Crystal; Space group; System; Functional; Remark; Result; lab value
Ag3O4 (silver(II,III) oxide); P2_1/c; (010) slab, film thickness 9.2 Å; DFT (PBEsol); -; work function 6.13 eV; -
PuSb; Fm-3m; (001) surface, 12.3 Å film; DFT (PBEsol); -; "mean distance to the nearest neighbour 3.058 Å; distance between the film's outermost nuclei 9.503 Å; shortest distance between two atoms 3.035 Å"; -
Cu3Au-type InPt3; -; (311) slab, film thickness 6.0 Å; HSE06 hybrid DFT; -; calculated band gap 0.00 eV; bulk InPt3 (Cu3Au type, Pm-3m): band gap = 0 eV (a metal, no gap)
TiCo2NiSi2; P21/m; -; DFT (PBEsol); without LO-TO splitting; highest zone-center phonon frequency 454 cm⁻¹; -
A15 IrTi3; -; Re at the Ir position (Re(Ir)), 1-in-8 replacement; OFR2; -; density of states within about 0.4 eV of the Fermi level 1.362 states/eV per atom; -
ScNbGe; P4/nmm; (001) surface, 7.4 Å film; DFT (PBEsol); -; density of states within about 0.2 eV of the Fermi level 0.962 states/eV per atom; -
MoWSnS6; -; neutral S vacancy (V(S)) (next to 1 Mo and 2 Sn) in a sheet, 27-atom supercell; DFT (PBEsol); doubtful: the moment doesn't fit the electron count, so bands are partly filled on this k-mesh; "calculated widest gap near the Fermi level 0.233 eV; calculated gap between filled and empty levels 0.000 eV"; -
Y4Rh2Au; R-3m; -; BEEF-vdW; doubtful: it includes the strain energy of another functional's geometry; formation energy -0.70 eV per atom; -